DFT results

triclinic BaLaO6TaV (space group P1) | DFT-r2SCAN | net magnetization: 0.0 μ_B/atom